Relaxed structures from a DFT study of these cases:
- the reaction Sc(CF3COO)2* + CF3COOH(g) → Sc(CF3COO)3* + H* (on O) at a top Sc atom (originally bonded to 5 O) on bare bixbyite Sc2O3(111)
- the reaction Sc(CF3COO)3* + 3 H* (on O) → Sc vacancy holding 3 H + Sc(CF3COO)3(g) at a top Sc atom (originally bonded to 5 O) on bare bixbyite Sc2O3(111)
- the reaction Sc* + 3 CF3COOH(g) → Sc vacancy holding 3 H + Sc(CF3COO)3(g) at a top Sc atom (originally bonded to 5 O) on bare bixbyite Sc2O3(111)
- the etch reaction 1/2 Sc2O3(s) + 3 CF3COOH(g) → Sc(CF3COO)3(g) + 1.5 H2O(g) of bulk Sc2O3 (Ia-3)
- a top Sc atom (originally bonded to 5 O) carrying 2 CF3COO (the surface has 2 H on its O atoms) on bare bixbyite Sc2O3(111)
- a top Sc atom (originally bonded to 5 O) carrying 3 CF3COO (the surface has 3 H on its O atoms) on bare bixbyite Sc2O3(111)

They can include metastable forms and reference structures, such as a clean host or a free molecule. Learned potentials proposed many of the starting structures, and made any amorphous part.

A slab (C6F9H3O78Sc48), relaxed in r2SCAN+rVV10 with the first 34 atoms held:
144
Lattice="13.8763 0 0 6.9381 12.0172 0 0 0 27.5" pbc="T T F"
O 6.898 2.085 6
O 8.621 4.931 6
O 5.295 5.001 6
O 10.243 1.831 6.31
O 3.403 2.231 6.31
O 7.169 7.955 6.31
O 14.059 1.939 6.417
O 8.526 10.889 6.417
O 19.044 11.206 6.417
O 15.714 4.765 6.463
O 10.146 8.044 6.463
O 15.769 11.226 6.463
Sc 6.938 4.006 6.726
Sc 1.949 0.896 6.787
Sc 12.126 1.24 6.786
Sc 6.74 9.881 6.786
Sc 5.207 1.409 6.898
Sc 10.053 3.804 6.898
Sc 5.555 6.804 6.898
Sc 8.414 1.132 7.011
Sc 13.979 3.92 7.026
Sc 3.711 4.165 7.011
Sc 8.689 6.721 7.011
Sc 10.282 9.968 7.026
Sc 17.368 10.146 7.026
O 13.538 6.071 7.293
Sc 15.597 6.64 7.262
Sc 11.828 7.207 7.261
O 15.726 8.689 7.293
O 12.365 9.275 7.293
Sc 14.204 10.188 7.261
O 12.027 3.328 7.557
O 18.856 8.752 7.557
O 10.745 11.954 7.557
O 6.599 0.072 7.724
O 10.52 5.68 7.723
O 3.707 6.249 7.743
O 5.377 3.076 8.007
O 8.515 3.113 7.978
O 6.917 5.821 7.985
O 12.217 0.892 8.811
O 1.571 1.017 8.794
O 6.999 10.163 8.796
O 10.163 9.752 9.025
O 14.21 3.907 9.051
O 17.238 10.348 9.056
O 8.83 0.725 9.2
O 3.155 4.005 9.213
O 8.848 7.295 9.176
O 15.416 6.781 9.28
O 12.056 7.299 9.265
O 14.169 9.945 9.267
Sc 12.175 9.364 9.533
Sc 12.344 2.873 9.613
Sc 13.564 5.857 9.56
Sc 15.876 8.838 9.65
Sc 19.059 9.321 9.586
Sc 10.161 11.851 9.556
Sc 6.968 0.003 9.765
Sc 3.471 5.987 9.767
Sc 10.406 6.031 9.75
Sc 8.631 2.677 9.946
Sc 7.253 6.155 9.931
Sc 20.794 11.995 9.852
Sc 1.777 2.717 9.971
Sc 4.978 3.174 9.978
Sc 8.413 9.128 10.023
Sc 10.646 0.174 10.07
O 8.808 4.772 10.211
O 6.647 1.988 10.33
O 5.389 5.219 10.288
O 11.978 11.284 10.331
O 11.994 4.757 10.377
O 17.656 7.997 10.372
O 3.593 1.67 10.51
O 6.601 8.066 10.491
O 10.598 2.241 10.619
O 8.61 11.133 10.77
O 19.218 11.065 10.812
O 13.785 1.861 10.867
O 13.979 6.202 11.547
O 12.318 8.879 11.511
O 15.427 8.972 11.656
O 17.074 5.774 11.84
O 10.348 6.353 11.799
O 14.228 11.77 11.769
O 2.006 3.28 12.024
O 8.825 8.643 12.009
O 10.187 0.052 12.089
O 8.379 2.925 12.077
Sc 8.99 4.877 12.235
O 7.261 5.924 12.219
O 5.14 3.294 12.317
Sc 5.242 5.337 12.301
Sc 6.744 1.7 12.432
Sc 17.186 7.878 12.425
Sc 12.329 10.902 12.388
Sc 3.553 1.86 12.518
Sc 12.097 5.248 12.522
Sc 6.862 8.049 12.535
Sc 15.274 5.146 12.627
Sc 13.813 7.987 12.607
Sc 10.074 2.028 12.745
Sc 10.758 8.202 12.661
Sc 14.301 2.186 12.798
O 6.709 10.013 12.8
Sc 8.711 10.743 12.853
Sc 15.695 10.823 12.942
O 1.888 0.805 13.026
Sc 18.86 11.039 13.036
O 5.087 0.734 13.081
O 10.624 3.965 13.081
O 5.092 7.213 13.068
O 13.676 4.095 13.213
O 17.493 9.691 13.161
O 10.631 10.171 13.159
O 12.243 7.073 13.51
O 12.162 1.448 13.559
O 15.512 7.014 13.72
O 13.742 9.862 13.658
O 8.313 1.014 13.813
H 13.702 9.922 14.618
C 12.586 1.847 14.719
H 15.531 7.181 14.668
H 8.272 1.037 14.773
F 7.319 7.918 14.912
O 13.77 1.915 15.01
O 8.313 10.461 14.969
O 17.581 11.744 14.963
O 15.744 10.5 15.138
O 20.003 11 15.1
F 10.294 2.336 15.303
C 7.112 10.274 15.263
C 16.767 11.061 15.602
C 11.577 2.403 15.752
C 6.856 8.857 15.856
F 11.848 3.687 15.979
F 5.582 8.571 16.062
F 11.647 1.746 16.898
F 7.544 8.614 16.962
C 16.95 10.951 17.134
F 18.222 11.031 17.509
F 16.444 9.807 17.611
F 16.277 11.971 17.715

A slab (C6F9H3O78Sc48), relaxed in r2SCAN+rVV10 with the first 34 atoms held:
144
Lattice="13.8763 0 0 6.9381 12.0172 0 0 0 27.5" pbc="T T F"
O 6.898 2.085 6
O 8.621 4.931 6
O 5.295 5.001 6
O 10.243 1.831 6.31
O 3.403 2.231 6.31
O 7.169 7.955 6.31
O 14.059 1.939 6.417
O 8.526 10.889 6.417
O 19.044 11.206 6.417
O 15.714 4.765 6.463
O 10.146 8.044 6.463
O 15.769 11.226 6.463
Sc 6.938 4.006 6.726
Sc 1.949 0.896 6.787
Sc 12.126 1.24 6.786
Sc 6.74 9.881 6.786
Sc 5.207 1.409 6.898
Sc 10.053 3.804 6.898
Sc 5.555 6.804 6.898
Sc 8.414 1.132 7.011
Sc 13.979 3.92 7.026
Sc 3.711 4.165 7.011
Sc 8.689 6.721 7.011
Sc 10.282 9.968 7.026
Sc 17.368 10.146 7.026
O 13.538 6.071 7.293
Sc 15.597 6.64 7.262
Sc 11.828 7.207 7.261
O 15.726 8.689 7.293
O 12.365 9.275 7.293
Sc 14.204 10.188 7.261
O 12.027 3.328 7.557
O 18.856 8.752 7.557
O 10.745 11.954 7.557
O 6.601 0.075 7.727
O 10.517 5.68 7.718
O 3.707 6.253 7.731
O 5.381 3.076 8.003
O 8.517 3.109 7.98
O 6.918 5.821 7.981
O 12.206 0.883 8.815
O 1.568 1.016 8.796
O 6.991 10.165 8.801
O 10.164 9.754 9.03
O 14.206 3.902 9.051
O 17.248 10.347 9.058
O 8.829 0.719 9.21
O 3.159 4.007 9.198
O 8.845 7.298 9.172
O 15.418 6.789 9.286
O 12.046 7.299 9.263
O 14.172 9.949 9.273
Sc 12.346 2.873 9.614
Sc 13.556 5.859 9.565
Sc 19.057 9.307 9.58
Sc 12.181 9.357 9.556
Sc 10.164 11.853 9.555
Sc 10.406 6.031 9.744
Sc 15.881 8.855 9.675
Sc 6.959 0.003 9.764
Sc 3.48 5.991 9.751
Sc 20.805 12.004 9.842
Sc 8.625 2.676 9.947
Sc 7.256 6.153 9.925
Sc 1.782 2.73 9.978
Sc 4.976 3.178 9.971
Sc 8.418 9.129 10.026
Sc 10.639 0.164 10.075
O 8.806 4.771 10.209
O 6.644 1.99 10.325
O 5.403 5.216 10.277
O 11.979 11.29 10.333
O 11.971 4.742 10.354
O 17.648 7.995 10.376
O 3.594 1.674 10.505
O 6.598 8.065 10.488
O 10.591 2.209 10.645
O 8.608 11.135 10.771
O 19.219 11.071 10.84
O 13.783 1.858 10.866
O 13.915 6.211 11.525
O 12.345 8.893 11.523
O 15.516 9.098 11.704
O 17.105 5.736 11.799
O 10.348 6.358 11.792
O 14.219 11.79 11.783
O 2.015 3.285 12.021
O 8.818 8.649 12.014
O 8.373 2.933 12.07
O 17.139 11.993 12.127
Sc 8.994 4.885 12.232
O 7.262 5.936 12.222
O 5.15 3.297 12.311
Sc 5.243 5.338 12.294
Sc 6.716 1.731 12.428
Sc 17.092 7.758 12.441
Sc 12.318 10.897 12.395
Sc 3.541 1.869 12.516
Sc 12.109 5.263 12.512
Sc 6.852 8.042 12.522
Sc 15.267 5.222 12.647
Sc 10.79 8.2 12.647
Sc 10.068 2.039 12.735
Sc 13.895 7.953 12.718
Sc 14.315 2.223 12.788
O 6.696 10.022 12.794
Sc 8.722 10.747 12.848
O 1.884 0.803 13.023
Sc 15.609 10.882 12.971
Sc 18.939 11.141 12.992
O 5.078 0.741 13.078
O 10.621 3.954 13.06
O 5.071 7.222 13.067
O 13.663 4.103 13.195
O 10.624 10.172 13.17
O 17.573 9.633 13.414
O 12.156 1.433 13.547
O 15.517 7.015 13.527
O 12.24 7.073 13.52
O 13.727 9.893 13.685
O 8.296 1.046 13.807
H 17.793 9.351 14.313
H 13.695 9.936 14.647
C 12.582 1.864 14.702
H 8.25 1.089 14.766
F 7.267 7.95 14.948
O 13.764 1.91 14.995
O 8.252 10.5 14.977
O 19.934 11.02 15.045
O 17.555 11.844 15.049
C 7.053 10.306 15.247
O 15.692 10.629 15.176
F 10.296 2.408 15.289
C 11.587 2.481 15.714
C 16.677 11.235 15.673
F 11.875 3.769 15.879
C 6.784 8.899 15.855
F 5.492 8.624 16.023
F 11.67 1.875 16.887
F 7.423 8.679 16.991
C 16.744 11.265 17.219
F 9.241 0.399 17.648
F 18.001 11.229 17.662
F 16.076 10.252 17.772

A slab (C6F9H3O78Sc48), relaxed in r2SCAN+rVV10 with the first 34 atoms held:
144
Lattice="13.8763 0 0 6.9381 12.0172 0 0 0 27.5" pbc="T T F"
O 6.898 2.085 6
O 8.621 4.931 6
O 5.295 5.001 6
O 10.243 1.831 6.31
O 3.403 2.231 6.31
O 7.169 7.955 6.31
O 14.059 1.939 6.417
O 8.526 10.889 6.417
O 19.044 11.206 6.417
O 15.714 4.765 6.463
O 10.146 8.044 6.463
O 15.769 11.226 6.463
Sc 6.938 4.006 6.726
Sc 1.949 0.896 6.787
Sc 12.126 1.24 6.786
Sc 6.74 9.881 6.786
Sc 5.207 1.409 6.898
Sc 10.053 3.804 6.898
Sc 5.555 6.804 6.898
Sc 8.414 1.132 7.011
Sc 13.979 3.92 7.026
Sc 3.711 4.165 7.011
Sc 8.689 6.721 7.011
Sc 10.282 9.968 7.026
Sc 17.368 10.146 7.026
O 13.538 6.071 7.293
Sc 15.597 6.64 7.262
Sc 11.828 7.207 7.261
O 15.726 8.689 7.293
O 12.365 9.275 7.293
Sc 14.204 10.188 7.261
O 12.027 3.328 7.557
O 18.856 8.752 7.557
O 10.745 11.954 7.557
O 6.601 0.075 7.728
O 10.517 5.68 7.718
O 3.707 6.253 7.731
O 5.381 3.076 8.003
O 8.517 3.108 7.98
O 6.918 5.82 7.981
O 12.206 0.882 8.815
O 1.568 1.016 8.796
O 6.991 10.165 8.8
O 10.165 9.754 9.03
O 14.206 3.902 9.051
O 17.247 10.347 9.057
O 8.829 0.719 9.21
O 3.159 4.007 9.197
O 8.845 7.298 9.171
O 15.418 6.789 9.286
O 12.046 7.299 9.263
O 14.172 9.949 9.273
Sc 12.347 2.872 9.614
Sc 13.557 5.859 9.566
Sc 19.057 9.307 9.58
Sc 12.181 9.357 9.556
Sc 10.164 11.853 9.555
Sc 10.406 6.03 9.744
Sc 15.881 8.855 9.675
Sc 6.959 0.003 9.764
Sc 3.479 5.991 9.752
Sc 20.804 12.003 9.842
Sc 8.625 2.676 9.947
Sc 7.256 6.153 9.925
Sc 1.783 2.73 9.978
Sc 4.976 3.178 9.971
Sc 8.418 9.129 10.025
Sc 10.639 0.164 10.075
O 8.805 4.771 10.208
O 6.645 1.991 10.325
O 5.402 5.217 10.278
O 11.979 11.29 10.334
O 11.971 4.742 10.354
O 17.647 7.995 10.377
O 3.595 1.674 10.505
O 6.598 8.065 10.488
O 10.592 2.209 10.644
O 8.608 11.134 10.77
O 19.218 11.07 10.838
O 13.784 1.857 10.865
O 13.915 6.209 11.526
O 12.345 8.893 11.524
O 15.516 9.098 11.705
O 17.104 5.737 11.8
O 10.348 6.358 11.791
O 14.22 11.791 11.783
O 2.015 3.285 12.021
O 8.818 8.649 12.014
O 8.373 2.934 12.069
O 17.138 11.992 12.128
Sc 8.993 4.885 12.231
O 7.262 5.937 12.222
O 5.15 3.297 12.311
Sc 5.243 5.338 12.294
Sc 6.717 1.731 12.428
Sc 17.092 7.758 12.443
Sc 12.318 10.897 12.396
Sc 3.542 1.868 12.515
Sc 12.109 5.262 12.512
Sc 6.852 8.042 12.522
Sc 10.79 8.199 12.647
Sc 10.068 2.04 12.735
Sc 15.266 5.221 12.65
Sc 13.894 7.952 12.718
Sc 14.317 2.221 12.785
O 6.696 10.024 12.792
Sc 8.722 10.747 12.848
O 1.887 0.801 13.02
Sc 15.608 10.88 12.969
Sc 18.938 11.14 12.993
O 5.079 0.741 13.079
O 10.621 3.954 13.058
O 5.072 7.222 13.067
O 13.663 4.1 13.195
O 10.624 10.171 13.171
O 17.571 9.634 13.417
O 12.158 1.43 13.546
O 15.516 7.015 13.529
O 12.239 7.072 13.519
O 13.727 9.892 13.686
O 8.298 1.051 13.809
H 17.788 9.356 14.318
H 13.696 9.938 14.648
C 12.589 1.859 14.699
H 8.248 1.095 14.767
F 7.275 7.945 14.942
O 13.772 1.895 14.991
O 8.246 10.501 14.975
O 19.924 11.002 15.051
O 17.555 11.853 15.054
C 7.05 10.297 15.249
O 15.692 10.636 15.174
F 10.309 2.418 15.296
C 11.602 2.49 15.711
C 16.67 11.251 15.675
F 11.898 3.778 15.862
C 6.795 8.888 15.857
F 5.507 8.604 16.036
F 11.691 1.893 16.888
F 7.447 8.667 16.986
C 16.713 11.311 17.22
F 9.23 0.468 17.614
F 17.962 11.257 17.684
F 16.013 10.327 17.786

A slab (C6F9H3O78Sc48), relaxed in r2SCAN+rVV10 with the first 34 atoms held:
144
Lattice="13.8763 0 0 6.9381 12.0172 0 0 0 27.5" pbc="T T F"
O 6.898 2.085 6
O 8.621 4.931 6
O 5.295 5.001 6
O 10.243 1.831 6.31
O 3.403 2.231 6.31
O 7.169 7.955 6.31
O 14.059 1.939 6.417
O 8.526 10.889 6.417
O 19.044 11.206 6.417
O 15.714 4.765 6.463
O 10.146 8.044 6.463
O 15.769 11.226 6.463
Sc 6.938 4.006 6.726
Sc 1.949 0.896 6.787
Sc 12.126 1.24 6.786
Sc 6.74 9.881 6.786
Sc 5.207 1.409 6.898
Sc 10.053 3.804 6.898
Sc 5.555 6.804 6.898
Sc 8.414 1.132 7.011
Sc 13.979 3.92 7.026
Sc 3.711 4.165 7.011
Sc 8.689 6.721 7.011
Sc 10.282 9.968 7.026
Sc 17.368 10.146 7.026
O 13.538 6.071 7.293
Sc 15.597 6.64 7.262
Sc 11.828 7.207 7.261
O 15.726 8.689 7.293
O 12.365 9.275 7.293
Sc 14.204 10.188 7.261
O 12.027 3.328 7.557
O 18.856 8.752 7.557
O 10.745 11.954 7.557
O 6.6 0.072 7.724
O 10.52 5.681 7.72
O 3.708 6.249 7.744
O 5.376 3.076 8.008
O 8.515 3.111 7.978
O 6.916 5.818 7.982
O 12.214 0.891 8.812
O 1.571 1.018 8.794
O 6.998 10.163 8.794
O 10.162 9.751 9.025
O 14.21 3.908 9.051
O 17.24 10.349 9.06
O 8.833 0.722 9.206
O 3.154 4.005 9.217
O 8.845 7.294 9.172
O 15.419 6.782 9.28
O 12.054 7.301 9.263
O 14.171 9.943 9.268
Sc 12.177 9.365 9.531
Sc 12.343 2.873 9.614
Sc 13.564 5.858 9.558
Sc 19.054 9.33 9.584
Sc 10.158 11.85 9.558
Sc 10.406 6.031 9.746
Sc 15.879 8.837 9.653
Sc 6.969 0.002 9.767
Sc 3.475 5.987 9.769
Sc 8.63 2.674 9.946
Sc 7.253 6.145 9.924
Sc 20.793 11.998 9.853
Sc 1.775 2.717 9.974
Sc 4.974 3.168 9.982
Sc 8.414 9.13 10.014
Sc 10.65 0.176 10.086
O 8.807 4.771 10.204
O 6.644 1.985 10.33
O 5.39 5.213 10.291
O 11.977 11.284 10.329
O 11.993 4.76 10.373
O 17.661 7.999 10.379
O 3.586 1.665 10.516
O 6.594 8.062 10.475
O 10.597 2.243 10.622
O 8.601 11.128 10.768
O 19.228 11.068 10.822
O 13.784 1.863 10.867
O 13.981 6.213 11.54
O 12.32 8.88 11.506
O 15.436 8.974 11.661
O 17.08 5.777 11.843
O 10.343 6.358 11.789
O 14.229 11.771 11.771
O 2.005 3.278 12.03
O 8.809 8.634 12.009
O 10.197 0.059 12.11
O 8.374 2.93 12.072
Sc 8.988 4.877 12.229
O 7.259 5.922 12.217
O 5.133 3.288 12.318
Sc 5.239 5.326 12.305
Sc 6.742 1.698 12.433
Sc 17.195 7.881 12.437
Sc 12.323 10.901 12.39
Sc 3.541 1.848 12.525
Sc 12.092 5.254 12.516
Sc 6.838 8.044 12.489
Sc 15.274 5.152 12.62
Sc 13.811 7.99 12.608
Sc 10.758 8.202 12.65
Sc 10.068 2.034 12.755
Sc 14.292 2.193 12.802
O 6.694 9.975 12.836
Sc 8.683 10.723 12.859
Sc 15.704 10.811 12.932
O 1.868 0.799 13.04
O 5.084 0.731 13.083
O 10.616 3.978 13.081
O 5.1 7.198 13.101
O 10.617 10.167 13.147
Sc 18.887 11.045 13.075
O 13.67 4.111 13.19
O 17.509 9.692 13.165
O 12.238 7.077 13.503
O 12.145 1.511 13.577
O 15.512 7.015 13.72
O 13.732 9.859 13.652
O 8.314 1.032 13.818
H 13.712 9.932 14.612
C 12.566 1.939 14.727
H 15.523 7.173 14.669
H 8.252 1.07 14.776
O 13.75 2.037 15.011
O 8.335 10.512 14.975
O 20.112 11.33 14.99
O 17.596 11.716 15.025
O 15.712 10.523 15.107
F 10.266 2.351 15.31
C 7.25 10.832 15.509
C 16.685 11.129 15.623
C 11.548 2.479 15.755
F 11.769 3.778 15.951
F 11.647 1.851 16.912
C 7.132 10.55 17.028
F 6.209 9.588 17.23
C 16.637 11.242 17.164
F 9.018 0.359 17.468
F 8.28 10.127 17.563
F 15.983 10.218 17.722
F 17.84 11.323 17.716
F 6.744 11.645 17.69

A slab (C6F9H3O78Sc48), relaxed in r2SCAN+rVV10 with the first 34 atoms held:
144
Lattice="13.8763 0 0 6.9381 12.0172 0 0 0 27.5" pbc="T T F"
O 6.898 2.085 6
O 8.621 4.931 6
O 5.295 5.001 6
O 10.243 1.831 6.31
O 3.403 2.231 6.31
O 7.169 7.955 6.31
O 14.059 1.939 6.417
O 8.526 10.889 6.417
O 19.044 11.206 6.417
O 15.714 4.765 6.463
O 10.146 8.044 6.463
O 15.769 11.226 6.463
Sc 6.938 4.006 6.726
Sc 1.949 0.896 6.787
Sc 12.126 1.24 6.786
Sc 6.74 9.881 6.786
Sc 5.207 1.409 6.898
Sc 10.053 3.804 6.898
Sc 5.555 6.804 6.898
Sc 8.414 1.132 7.011
Sc 13.979 3.92 7.026
Sc 3.711 4.165 7.011
Sc 8.689 6.721 7.011
Sc 10.282 9.968 7.026
Sc 17.368 10.146 7.026
O 13.538 6.071 7.293
Sc 15.597 6.64 7.262
Sc 11.828 7.207 7.261
O 15.726 8.689 7.293
O 12.365 9.275 7.293
Sc 14.204 10.188 7.261
O 12.027 3.328 7.557
O 18.856 8.752 7.557
O 10.745 11.954 7.557
O 10.507 5.677 7.713
O 3.7 6.271 7.7
O 6.617 0.087 7.753
O 5.392 3.074 7.977
O 8.526 3.113 7.999
O 6.917 5.814 7.988
O 12.204 0.855 8.809
O 1.56 0.985 8.779
O 7.007 10.136 8.826
O 14.198 3.905 9.032
O 3.152 4.004 9.13
O 10.166 9.772 9.062
O 17.283 10.361 9.072
O 8.856 0.717 9.228
O 8.822 7.287 9.209
O 15.406 6.794 9.265
O 12.056 7.293 9.272
O 14.169 9.955 9.276
Sc 12.368 2.903 9.578
Sc 13.576 5.864 9.611
Sc 15.882 8.819 9.609
Sc 12.162 9.335 9.637
Sc 19.079 9.251 9.613
Sc 10.207 11.894 9.566
Sc 3.468 5.994 9.725
Sc 10.391 6.008 9.747
Sc 6.945 12.012 9.806
Sc 13.924 12.001 9.775
Sc 1.792 2.734 9.926
Sc 4.943 3.189 9.935
Sc 10.649 0.182 10.027
Sc 8.625 2.721 9.951
Sc 7.204 6.105 9.964
Sc 8.401 9.11 10.074
O 6.685 2.01 10.259
O 8.805 4.758 10.33
O 5.322 5.227 10.254
O 17.642 7.996 10.333
O 11.991 4.74 10.361
O 12.011 11.309 10.387
O 3.574 1.705 10.529
O 10.602 2.268 10.563
O 6.626 8.036 10.613
O 13.725 1.829 10.843
O 8.629 11.216 10.801
O 19.305 11.017 10.913
O 13.948 6.167 11.583
O 12.26 8.918 11.614
O 15.392 9.001 11.592
O 17.029 5.793 11.723
O 10.382 6.459 11.712
O 15.771 3.314 11.84
O 14.251 11.874 11.872
O 10.164 0.118 12.129
O 5.207 3.268 12.089
O 7.116 5.749 12.145
O 8.661 8.895 12.118
Sc 6.611 1.813 12.281
O 8.387 2.834 12.322
Sc 5.03 5.276 12.35
Sc 9.039 5.064 12.427
Sc 12.211 5.309 12.502
Sc 17.112 7.8 12.451
Sc 12.341 10.92 12.459
Sc 10.226 2.199 12.584
Sc 3.511 2.146 12.653
Sc 14.273 2.271 12.726
Sc 7.027 7.654 12.718
Sc 13.875 7.905 12.712
Sc 10.647 8.125 12.843
Sc 15.678 10.67 12.758
Sc 8.904 10.943 12.775
Sc 15.437 5.163 12.862
Sc 18.719 11.132 12.872
O 10.694 4.061 13.005
O 17.507 9.697 13.029
O 5.014 0.812 13.056
O 5.095 7.178 13.061
O 1.885 0.942 13.158
O 13.7 4.095 13.305
O 10.633 10.211 13.298
O 12.367 1.402 13.575
O 12.223 7.064 13.567
O 15.544 7.07 13.562
O 13.853 9.891 13.705
O 8.919 6.809 13.826
O 6.876 10.589 13.752
O 3.32 4.097 13.865
C 11.824 1.857 14.66
H 13.844 9.963 14.665
O 10.613 1.965 14.813
H 3.46 4.162 14.814
H 8.837 6.712 14.779
O 6.919 8.599 14.771
C 7.049 9.813 14.771
O 16.007 11.272 14.826
O 18.246 11.285 15.049
F 14.043 2.141 15.479
C 17.077 11.233 15.478
F 8.869 10.963 15.621
C 12.746 2.344 15.798
F 12.56 3.637 16.024
C 7.652 10.499 16.016
F 6.939 11.528 16.445
F 12.479 1.677 16.919
F 7.837 9.648 17.013
C 16.9 11.142 17.013
F 15.988 10.212 17.328
F 9.529 0.305 17.486
F 18.04 10.837 17.633

A slab (C6F9H3O78Sc48), relaxed in r2SCAN+rVV10 with the first 34 atoms held:
144
Lattice="13.8763 0 0 6.9381 12.0172 0 0 0 27.5" pbc="T T F"
O 6.898 2.085 6
O 8.621 4.931 6
O 5.295 5.001 6
O 10.243 1.831 6.31
O 3.403 2.231 6.31
O 7.169 7.955 6.31
O 14.059 1.939 6.417
O 8.526 10.889 6.417
O 19.044 11.206 6.417
O 15.714 4.765 6.463
O 10.146 8.044 6.463
O 15.769 11.226 6.463
Sc 6.938 4.006 6.726
Sc 1.949 0.896 6.787
Sc 12.126 1.24 6.786
Sc 6.74 9.881 6.786
Sc 5.207 1.409 6.898
Sc 10.053 3.804 6.898
Sc 5.555 6.804 6.898
Sc 8.414 1.132 7.011
Sc 13.979 3.92 7.026
Sc 3.711 4.165 7.011
Sc 8.689 6.721 7.011
Sc 10.282 9.968 7.026
Sc 17.368 10.146 7.026
O 13.538 6.071 7.293
Sc 15.597 6.64 7.262
Sc 11.828 7.207 7.261
O 15.726 8.689 7.293
O 12.365 9.275 7.293
Sc 14.204 10.188 7.261
O 12.027 3.328 7.557
O 18.856 8.752 7.557
O 10.745 11.954 7.557
O 6.609 0.075 7.731
O 10.502 5.69 7.731
O 3.706 6.269 7.707
O 5.395 3.076 7.984
O 8.519 3.108 7.966
O 6.913 5.824 7.992
O 12.208 0.853 8.815
O 1.57 0.986 8.787
O 7.008 10.143 8.822
O 14.191 3.908 9.045
O 3.177 4.003 9.145
O 10.16 9.771 9.056
O 17.278 10.362 9.074
O 8.864 0.704 9.203
O 8.818 7.322 9.207
O 15.408 6.782 9.273
O 12.055 7.3 9.275
O 14.173 9.944 9.262
Sc 12.33 2.89 9.611
Sc 13.576 5.849 9.628
Sc 15.879 8.815 9.611
Sc 19.047 9.284 9.589
Sc 12.182 9.354 9.572
Sc 10.207 11.895 9.565
Sc 3.489 5.979 9.732
Sc 0.002 0.003 9.806
Sc 6.983 0 9.763
Sc 10.398 6.052 9.751
Sc 1.804 2.743 9.928
Sc 8.639 2.685 9.929
Sc 7.204 6.129 9.935
Sc 5.001 3.159 9.972
Sc 10.646 0.212 10.065
Sc 8.403 9.128 10.067
O 8.784 4.802 10.196
O 6.679 1.962 10.26
O 5.363 5.225 10.327
O 17.644 7.989 10.327
O 11.955 4.751 10.385
O 12.004 11.292 10.356
O 3.59 1.7 10.535
O 10.595 2.233 10.594
O 6.595 8.067 10.573
O 13.74 1.825 10.839
O 8.628 11.179 10.815
O 19.315 11.021 10.922
O 13.932 6.121 11.602
O 12.314 8.901 11.556
O 15.387 8.979 11.603
O 17.021 5.764 11.722
O 10.3 6.421 11.793
O 14.26 11.792 11.808
O 1.914 3.289 11.857
O 8.362 2.971 11.993
O 5.267 3.244 12.139
O 10.171 0.104 12.176
Sc 8.991 4.895 12.222
O 8.692 8.8 12.159
O 7.221 5.879 12.289
Sc 6.716 1.749 12.415
Sc 5 5.236 12.412
Sc 17.072 7.787 12.429
Sc 12.387 10.932 12.409
Sc 12.148 5.24 12.541
Sc 3.558 2.12 12.639
Sc 6.843 7.782 12.585
Sc 14.291 2.23 12.72
Sc 13.9 7.869 12.71
Sc 10.787 8.201 12.676
Sc 9.942 2.1 12.836
Sc 15.684 10.669 12.798
Sc 8.925 10.917 12.788
Sc 15.419 5.128 12.857
Sc 18.73 11.125 12.883
O 5.031 0.773 13.037
O 17.523 9.674 12.984
O 1.916 0.899 13.149
O 10.602 3.988 13.062
O 5.028 7.163 13.067
O 10.675 10.205 13.238
O 13.675 4.046 13.299
O 12.202 7.063 13.54
O 15.532 7.034 13.568
O 12.523 1.242 13.655
O 13.846 9.872 13.7
O 6.869 10.366 13.704
O 8.175 1.513 13.931
O 3.364 4.124 13.854
H 8.216 0.986 14.734
C 12.005 1.764 14.713
O 7.099 8.404 14.741
C 7.128 9.627 14.733
H 13.805 9.923 14.66
H 3.504 4.187 14.804
O 10.803 1.885 14.908
O 16.076 11.027 14.932
O 18.319 11.143 15.074
F 14.245 2.137 15.455
F 8.926 10.848 15.492
C 17.172 11.028 15.543
C 12.95 2.295 15.818
C 7.724 10.374 15.945
F 12.729 3.58 16.055
F 7.005 11.407 16.34
F 12.748 1.619 16.948
F 7.955 9.572 16.967
C 17.046 10.897 17.079
F 16.351 9.796 17.398
F 16.386 11.96 17.569
F 18.233 10.83 17.679
